PaGeO4F [C2/m]
functional: r²SCAN
r2SCAN band gap without spin-orbit coupling: 3.41 eV

Sc₄CoRh₂ [R3̄m]
functional: r²SCAN
stiffness coefficient c11: 153 GPa
stiffness coefficient c12: 72.5 GPa
stiffness coefficient c13: 83.9 GPa
stiffness coefficient c33: 136 GPa
stiffness coefficient c44: 51.5 GPa
stiffness coefficient c14: 18.5 GPa